{"formula": "bare Ru(0001) slab", "case": "reaction HfCp(NMe2)3 → C11H22HfN3* + H* (by C-H scission; HfCp(NMe2)3 = (cyclopentadienyl)tris(dimethylamido)hafnium) at a full inhibitor layer of trimethoxy(propyl)silane (bound by Si(nPr)(OMe)3 → SiC6H15O3* + ½ H2; 1.9 per nm²), less one molecule per cell,, 1.57 nm² cell, gas at 10 Pa", "xc": "transition-state theory on rev-vdW-DF2//r²SCAN+rVV10", "remark": "not checked against measurements; with estimated vibrations", "Arrhenius activation energy of the reaction from the adsorbed state at 250 °C [eV]": 0.68, "log10(k/s⁻¹) from the adsorbed state at 250 °C": 6.6, "lg(k_rev/s⁻¹), T = 250 °C": 5.9, "lg of the reactive collision probability at the surface at 250 °C": -0.2}
{"formula": "amorphous Si3N4 with 4.3 NH2 and 4.3 NH per nm²", "case": "reaction N-H* + HfCp(NMe2)3 → N-Hf(C5H5)(NMe2)2* + HNMe2 (HfCp(NMe2)3 = (cyclopentadienyl)tris(dimethylamido)hafnium) at a full inhibitor layer of hexafluoroacetylacetone (enol) (bound by Hhfac + NH2* → C5HO2F6* + NH3; 1.7 per nm²), 1.16 nm² cell, gas at 10 Pa", "xc": "transition-state theory on optB88-vdW//r²SCAN+rVV10", "remark": "not checked against measurements; an unconfirmed saddle; its edge-sharing tetrahedra may be unusually reactive; one patch of a glass that a learned potential made; the slab has a lower form; with estimated vibrations", "Arrhenius activation energy of the reaction from the adsorbed state at 250 °C [eV]": 1.86, "log10(k/s⁻¹) from the adsorbed state at 250 °C": -6.9, "lg of the reactive collision probability at the surface at 250 °C": -21.0}
{"formula": "bare W(110)", "case": "reaction Hf(NEtMe)4 → C12H31HfN4* + H* (by C-H scission; Hf(NEtMe)4 = tetrakis(ethylmethylamido)hafnium) at a full inhibitor layer of bis(dimethylamino)dimethylsilane (bound by SiMe2(NMe2)2 → SiC4H12N* + C2H6N*; 1.3 per nm²), less one molecule per cell,, 1.48 nm² cell, gas at 10 Pa", "xc": "transition-state theory on r²SCAN+rVV10", "remark": "not checked against measurements; with estimated vibrations", "Arrhenius activation energy of the reaction from the adsorbed state at 250 °C [eV]": 0.41, "log10(ν / s⁻¹) of the reaction out of the adsorbed state at 250 °C": 13.1, "log10(k/s⁻¹) from the adsorbed state at 250 °C": 9.1, "lg(k_rev/s⁻¹), T = 250 °C": 0.8, "lg of the reactive collision probability at the surface at 250 °C": 0.0}
{"formula": "non-crystalline HfO2 with 6.7 surface OH groups per square nanometer", "case": "reaction [C6H13S]* + Hf(NMe2)4 → NMe2* + [C6H13S]Hf(NMe2)3 (Hf(NMe2)4 = tetrakis(dimethylamido)hafnium) at a full inhibitor layer of hexanethiol (bound by HexSH + OH* → C6H13S* + H2O; 4.2 per nm²), less one molecule per cell,, 1.19 nm² cell, gas at 10 Pa", "xc": "transition-state theory on HSE06-D3(BJ)//r²SCAN+rVV10", "remark": "not checked against measurements; from a constrained structure, not a true saddle; one patch of a glass that a learned potential made; the constraint may raise the top; with estimated vibrations", "Arrhenius activation energy of the reaction from the adsorbed state at 250 °C [eV]": 1.12, "log10(k/s⁻¹) from the adsorbed state at 250 °C": -1.2, "lg of the reactive collision probability at the surface at 250 °C": -13.6}
{"formula": "methylated amorphous SiO2 as a model for SiOCH, with 2.8 Si–CH3 nm⁻² and 1.4 OH nm⁻²", "case": "reaction C-H* + RuO4 → C-(RuO4·H)* at a full inhibitor layer of (dimethylamino)trimethylsilane (bound by SiMe3(NMe2) + H* → SiC3H9* + C2H7N; 0.7 per nm²), 1.45 nm² cell, gas at 10 Pa", "xc": "transition-state theory on r²SCAN+rVV10", "remark": "not checked against measurements; one patch of a glass that a learned potential made; the slab may have a lower form; with estimated vibrations", "Arrhenius activation energy of the reaction from the adsorbed state at 250 °C [eV]": 1.26, "log10(ν / s⁻¹) of the reaction out of the adsorbed state at 250 °C": 11.8, "log10(k/s⁻¹) from the adsorbed state at 250 °C": -0.3, "lg(k_rev/s⁻¹), T = 250 °C": -1.6, "log10(forward TOF / s⁻¹) at 250 °C, without the back reaction": -6.8}
{"formula": "non-crystalline Al2O3 with 7.2 surface OH groups per square nanometer", "case": "reaction [C8H17S]* + MoCl5 → Cl* + [C8H17S]MoCl4 at a full inhibitor layer of 1-octanethiol (bound by OctSH + OH* → C8H17S* + H2O; 4.5 per nm²), 1.11 nm² cell, gas at 10 Pa", "xc": "transition-state theory on HSE06-D3(BJ)//r²SCAN+rVV10", "remark": "not checked against measurements; from a constrained structure, not a true saddle; its electronic state is in doubt; one patch of a glass that a learned potential made; the slab has a lower form; the top may be a constrained point on the way into the layer; with estimated vibrations", "Arrhenius activation energy of the reaction from the adsorbed state at 400 °C [eV]": 0.56, "log10(k/s⁻¹) from the adsorbed state at 400 °C": 8.0}
{"formula": "bare TiN(100)", "case": "reaction Mo(MeCp)(CO)2(NO) → O* + C8H7MoNO2* (Mo(MeCp)(CO)2(NO) = dicarbonyl(methylcyclopentadienyl)(nitrosyl)molybdenum) at a full inhibitor layer of bis(dimethylamino)dimethylsilane (bound by SiMe2(NMe2)2 → SiC4H12N* + C2H6N*; 1.1 per nm²), less one molecule per cell,, 1.78 nm² cell, gas at 10 Pa", "xc": "transition-state theory on optB88-vdW//r²SCAN+rVV10", "remark": "not checked against measurements; an unconfirmed saddle; its electronic state is in doubt; with estimated vibrations", "Arrhenius activation energy of the reaction from the adsorbed state at 250 °C [eV]": 0.51, "log10(k/s⁻¹) from the adsorbed state at 250 °C": 8.1, "lg(k_rev/s⁻¹), T = 250 °C": 3.0, "lg of the reactive collision probability at the surface at 250 °C": 0.0}
{"formula": "bare Mo(110) slab", "case": "reaction MoCl5 → MoCl4* + Cl* at a full inhibitor layer of pinacolborane (bound by HBpin → BC6H12O2* + ½ H2; 2.6 per nm²), 1.54 nm² cell, gas at 10 Pa", "xc": "transition-state theory on rev-vdW-DF2//r²SCAN+rVV10", "remark": "not checked against measurements; an unconfirmed saddle; each molecule is taken to wait as the bound ion; the adsorbed precursor is ionized, so this holds only at about one per cell; with estimated vibrations", "Arrhenius activation energy of the reaction from the adsorbed state at 400 °C [eV]": 1.74, "log10(k/s⁻¹) from the adsorbed state at 400 °C": -1.0, "log10(forward TOF / s⁻¹) at 400 °C, without the back reaction": -1.5}
{"formula": "bare Cu(111) slab", "case": "reaction C6H6N* + NH3 → aniline + NH2* at a full inhibitor layer of aniline (bound by aniline → C6H6N* + ½ H2; 5.4 per nm²), 1.48 nm² cell, gas at 10 Pa", "xc": "transition-state theory on rev-vdW-DF2//r²SCAN+rVV10", "remark": "r2SCAN+rVV10 missed its lab check on layers' densities and losses; the reference surface relaxed to a lower form", "Arrhenius activation energy of the reaction from the adsorbed state at 250 °C [eV]": 0.63, "log10(k/s⁻¹) from the adsorbed state at 250 °C": 8.2, "lg(k_rev/s⁻¹), T = 250 °C": 4.3, "lg of the reactive collision probability at the surface at 250 °C": -9.6}
{"formula": "Cl-capped silicon (100)-(2×1) surface, one Cl on each atom of the dimers", "case": "reaction HfCl4 → HfCl4 (which only trades Cl with the surface, and is left with no bond to it), 1.18 nm² cell, gas at 10 Pa", "xc": "transition-state theory on HSE06-D3(BJ)//r²SCAN+rVV10", "remark": "r2SCAN+rVV10 missed its lab check on sticking probabilities", "Arrhenius activation energy of the reaction from the adsorbed state at 250 °C [eV]": 0.80, "log10(k/s⁻¹) from the adsorbed state at 250 °C": 3.5, "log10(forward TOF / s⁻¹) at 250 °C, without the back reaction": -5.3}
{"formula": "amorphous Ta2O5 with 4.7 OH per nm²", "case": "reaction O-H* + Hf(MeCp)2Me(OMe) → O-Hf(MeCp)2(OMe)* + CH4 (Hf(MeCp)2Me(OMe) = methoxo(methyl)bis(methylcyclopentadienyl)hafnium), 1.27 nm² cell, gas at 10 Pa", "xc": "transition-state theory on r²SCAN+rVV10", "remark": "this method missed its lab check on sticking probabilities; one patch of a glass that a learned potential made; the adsorbed molecule has a nearly broken bond; the slab has a lower form", "Arrhenius activation energy of the reaction from the adsorbed state at 250 °C [eV]": 0.46, "log10(ν / s⁻¹) of the reaction out of the adsorbed state at 250 °C": 12.5, "log10(k/s⁻¹) from the adsorbed state at 250 °C": 8.0}
{"formula": "non-crystalline TiO2 with 4.1 surface OH groups per square nanometer", "case": "reaction C6H11O* + H2O → C6H12O + OH* at a full inhibitor layer of 3-hexyne (bound by hexyne + H* → C6H11*; 2.7 per nm²), 1.46 nm² cell, gas at 10 Pa", "xc": "transition-state theory on optB88-vdW//r²SCAN+rVV10", "remark": "r2SCAN+rVV10 missed its lab check on layers' densities and losses; one patch of a glass that a learned potential made", "Arrhenius activation energy of the reaction from the adsorbed state at 250 °C [eV]": 0.83, "log10(k/s⁻¹) from the adsorbed state at 250 °C": 4.2, "lg(k_rev/s⁻¹), T = 250 °C": 10.6, "Arrhenius activation energy for product desorption into the gas phase at 250 °C [eV]": 0.73, "log10 of the first-order rate constant for desorption of the gaseous product in s⁻¹ at 250 °C": 10.8, "lg of the reactive collision probability at the surface at 250 °C": -5.7}